DFT results

lautite (CuAsS), (011)-oriented surface; r2SCAN; workfunction 5.1 eV
CuRuO2 [R-3m, #166], (11-20)-oriented surface; LDA; workfunction 4.8 eV
TaPt5Be [P4/mmm, #123], (111)-oriented surface; r2SCAN; workfunction 5.1 eV
CaNdSc4O8 [P21/c, #14], (010)-oriented surface; r2SCAN; workfunction 3.4 eV
Ti2RuIr [P4/mmm, #123], (111)-oriented surface; r2SCAN; workfunction 4.5 eV
LaNiB [P4/nmm, #129], (001)-oriented surface; r2SCAN; workfunction 3.2 eV
ScNi3Cu2 [P213, #198], (110)-oriented surface; r2SCAN; workfunction 4.0 eV
Tm2Rh3Ge [R-3m, #166], (01-15)-oriented surface; r2SCAN; workfunction 3.8 eV
Zr3Al [Pm-3n, #223], (211)-oriented surface; r2SCAN; workfunction 3.6 eV
CoFeN2 [P-4m2, #115], (112)-oriented surface; r2SCAN; workfunction 5.1 eV
Re2Si3 [I4/mmm, #139], (103)-oriented surface; r2SCAN; workfunction 4.9 eV
Na2Sr5Ca4Sn3O4 [Cmmm, #65], (110)-oriented surface; r²SCAN+rVV10; workfunction 2.3 eV
La3InTe2 [Cmcm, #63], (111)-oriented surface; r²SCAN+rVV10; workfunction 3.1 eV
Sn4SbTe2 [R-3m, #166], (0001)-oriented surface; r2SCAN; workfunction 5.2 eV
SnTa2SeS4 [P21/c, #14], (100)-oriented surface; r²SCAN+rVV10; workfunction 6.0 eV
CaIrGe3 [Pm-3n, #223], (211)-oriented surface; r2SCAN; workfunction 4.0 eV
KLa4Te5 [R-3m, #166], (10-17)-oriented surface; r²SCAN+rVV10; workfunction 2.8 eV
CaAl3 [Cmcm, #63], (041)-oriented surface; r2SCAN; workfunction 3.4 eV
CsZrTe2 [R-3m, #166], (10-17)-oriented surface; r²SCAN+rVV10; workfunction 2.4 eV
Co2AlB2 [Cmmm, #65], (131)-oriented surface; r2SCAN; workfunction 4.8 eV
RhPt6Ge [Cmcm], (131) surface; r2SCAN; workfunction 5.1 eV
La2BiO2 [Cmme], (103) surface; r2SCAN; workfunction 3.1 eV
NiPd3 [P4/nmm, #129], (103)-oriented surface; r2SCAN; workfunction 5.0 eV
Mo5Ga [P-3m1], (20-21) surface; r2SCAN; workfunction 3.8 eV